First-principles data

## cubic GaAs(100)/tetragonal ZnSnAs2(100) stack, lattice match 3
hybrid DFT (HSE06) results
remark: not checked against measurements
valence offset (film less substrate): -0.15 eV
conduction offset (film less substrate): 0.53 eV

## ZnBa2N2 (space group I4/mmm), H interstitial defect (H_i), Δμ at the growth limit of lowest defect ΔH_f
r2SCAN with HSE06 band edges results
formation energy with Fermi level at valence band top (charge +1): -0.50 eV

## M-type LuTaO4 (space group C2/c), holes
HSE06 + SOC results
highest power factor over relaxation time (300 K): 8.5 ×10¹⁰ W/(m K² s)
highest power factor over relaxation time (600 K): 22 ×10¹⁰ W/(m K² s)
highest power factor over relaxation time (900 K): 31 ×10¹⁰ W/(m K² s)

## monoclinic V2O5(001) covered by trigonal BiPO4(10-10)
r2SCAN+rVV10 results
shortest distance across: 2.60 Å

## K4B10O19H4 (space group C2/c), vacant H site (Va_H), Wyck. 8f, x/a = 0.17, y/b = 0.09, z/c = 0.85
r2SCAN with HSE06 band edges results
unpaired electrons (charge +1): 0.00
unpaired electrons (charge 0): 1
unpaired electrons (charge -1): 0.00

## anhydrite (CaSO4) (space group Cmcm), Gd on Ca's site, in the growth that favours it most
r2SCAN with HSE06 band edges results
formation energy with Fermi level in mid gap: 0.72 eV

## CsTcH2Br8 (space group P-1)
r2SCAN+rVV10 shifted to the HSE06 gap results
onset of direct absorption at 10 per μm: 2.48 eV

## La3Ir2Si4 (space group C2/m)
DFT (r2SCAN) results
field gradient Vzz (Ir): 13.0 ×10²¹ V/m²
field gradient's asymmetry (Ir): 0.64
quadrupole coupling size (Ir): 257 MHz
highest NQR line (Ir): 137 MHz

## MgZrN2 (space group I41/amd), O on N's site, in the growth that favours it most
r2SCAN with HSE06 band edges results
remark: further charges may be stable
formation energy with Fermi level at valence band top (charge +1): -1.21 eV
formation energy with Fermi level at valence band top (charge 0): 0.38 eV

## TiMgSc (space group P4/nmm)
DFT (r2SCAN) results
remark: The state that began with all its spins parallel has moments of quite other sizes, and lies 52 meV per spin above this order in r2SCAN, which is far less than in the model. So its spins don't follow the model, and none of these values can be relied on
Curie Weiss temperature: -453 K

## Ca4Mg3Au (space group P4/mmm), 197Au Mössbauer spectrum
DFT (r2SCAN) results
quadrupole splitting (Au): -0.51 mm/s
field gradient Vzz (Au): -4.79 ×10²¹ V/m²
field gradient's asymmetry (Au): 0.00

## Ti2O2F3 (space group Cc)
r2SCAN+U results
other spins edge below the valence band top: 2.65 eV
other spins edge above the conduction band bottom: 0.09 eV